DFT results

r²SCAN+rVV10 gives 6L WS2 stacked AbA CaC AbA CaC AbA BcB (stacking order: bottom → top, anions: uppercase) (remark: not checked against measurements) a contribution of layer 5 from the bottom to the conduction band minimum of 14 % and a contribution of layer 6 from the bottom to the conduction band minimum of 3 %.